| Crystal | Space group | System | Functional | Density of states within about 0.4 eV of the Fermi level [states/eV per atom] |
|---|---|---|---|---|
| HfZrNb2Si2 | I4mm | Bi substituting for Si (next to 4 Hf, 4 Nb and 1 Zr), 1 in 10 | v2-sregTM | 0.469 |